First-principles data

crystal; symmetry; case; functional; result; measured
K3La3Te2S4; R-3m; -; r²SCAN; E_f -2.02 eV atom⁻¹; -
MoReC; P63mc; -; GGA-PBE; calculated bandgap energy 0.00 eV; -
LiCaVO4; Imma; -; a learned potential, which relaxed it where DFT didn't; "V (MLIP-relaxed) 12.50 A^3/atom; formation energy after relaxation with a machine-learned potential only -2.809 eV atom⁻¹; energy above hull after MLIP-only relaxation 22 meV/atom"; -
TlCuZrTe3; #63; -; HSEsol; calculated bandgap energy 0.28 eV; -
α-diiron trioxide; -; transition: Néel; r²SCAN+U+rVV10 fit to orders; "mean-field Néel temperature T_N from energy mapping 1043 K; θ_CW (fit to energies of magnetic configurations) -1070 K; magnon bandwidth from energy mapping 112 meV; magnon speed from a fit to the energies of magnetic configurations 33.9 km s⁻¹"; Curie-Weiss temperature = -2000 K (hematite)
LiLaTe2; R-3m; -; r²SCAN+rVV10; total magnetic moment per atom 0.00 Bohr magnetons per atom; -
CoFeVO4; #6; -; r²SCAN+U; E_f -1.88 eV atom⁻¹; -
Cu5Fe3S7; #146; -; r²SCAN; total magnetic moment per atom 0.00 Bohr magnetons per atom; -
KNa2AsS4; #121; -; HSEsol; E_f -0.91 eV atom⁻¹; -
SiBCP; #156; -; GGA-PBE; E_f -0.27 eV atom⁻¹; -
Mn3B4; #71; -; GGA-PBE; total magnetic moment per atom 0.30 Bohr magnetons per atom; -
CaLaSn; #194; -; r²SCAN; total magnetic moment per atom 0.00 Bohr magnetons per atom; -
MnAg10O2; #166; -; r²SCAN; "largest local moment 2.91 μ_B; volume magnetization μ_0M 0.00 T; absolute spin polarisation at the Fermi level 0.0 %; FM stabilisation energy against the most favourable competing order -42 meV per magnetic atom"; -
TiFeCo2P2; I-42d; -; r²SCAN; total magnetic moment per atom 0.67 Bohr magnetons per atom; -
technetium(IV) chloride; #43; -; r²SCAN+rVV10; "ρ 3.50 g/cm³; formation energy ΔE_cp relative to the most competing phases 32 meV/atom; E_coh 3.39 eV atom⁻¹"; TcCl4 (Pbca): density = 3.3 g/cm³
Cs2IO4Cl; #123; spin polarization neglected; r²SCAN; E_f -1.03 eV atom⁻¹; -
NaBa2O; #67; -; GGA-PBEsol; mean atomic volume 42.3 A^3/atom; -
CuPt-type InAlP2; -; -; HSEsol; mean atomic volume 22.5 A^3/atom; -
MnGeP2; I-42d; -; HSE; "calculated smallest direct gap 2.38 eV; ρ 3.72 g/cm³"; -
CaSc2ThO6; #11; -; r²SCAN; "ρ 5.92 g/cm³; E_coh 7.10 eV atom⁻¹"; -
TiHCl2; #12; -; r²SCAN+U; calculated smallest direct gap 1.78 eV; -
CaEu(CO3)2; R-3; -; HSE; electronic band gap at the HSE06 level 3.42 eV; -
Co7Ga; #187; -; r²SCAN; "largest local moment 1.93 μ_B; volume magnetization μ_0M 1.61 T; absolute spin polarisation at the Fermi level 60 %; FM stabilisation energy against the most favourable competing order 123 meV per magnetic atom"; -
Ni3Mn2TiO8; #8; -; r²SCAN+U; E_f -1.89 eV atom⁻¹; -
Eu3(PO4)2; P-3; -; r²SCAN; "ρ 4.95 g/cm³; E_coh 5.73 eV atom⁻¹"; -
CsTi2BrCl4; Cmmm; -; r²SCAN+U+rVV10; ρ 3.36 g/cm³; -
LiLa3As2Te3; #193; -; GGA-PBE; mean atomic volume 26.8 A^3/atom; -
IrSeI; #156; -; HSE; calculated smallest direct gap 1.55 eV; -
ThMn2P2; P21/m; -; r²SCAN; E_f -0.84 eV atom⁻¹; -
monoclinic sodium cobalt orthosilicate; -; -; r²SCAN; "largest local moment 2.43 μ_B; volume magnetization μ_0M 0.00 T; FM stabilisation energy against the most favourable competing order -1 meV per magnetic atom"; Na2CoSiO4 (phase not stated): ordered moment = 2.7 μB (for Co, 1.2 K)
chalcopyrite CGSe; -; -; GGA-PBE; "ρ 5.34 g/cm³; formation energy ΔE_cp relative to the most competing phases -57 meV/atom; E_coh 3.33 eV atom⁻¹; density of states at the Fermi level 0.00 per eV per atom"; density = 5.56 g/cm³ (chalcopyrite), cohesive energy = 3.456 eV per atom (mass spectrometry)
LuMn5Bi6; #148; -; r²SCAN; "ρ 9.19 g/cm³; E_coh 2.98 eV atom⁻¹; density of states at the Fermi level 0.334 per eV per atom"; -